Formula & Space group & System & Functional & Cell volume per atom [Å³/atom] \\
\hline
B$_2$CrTi$_2$ & P4/mbm & - & r2SCAN & 11 \\
YInSc5N7 & Cm & +2% biaxial strain in the (001) plane & PET-OMAD-S (machine-learned potential) & 12 \\